DFT results

## Cl₆K₃P (Fm3̄m)
DFT (LDA) results
average electron effective mass: 0.59 m₀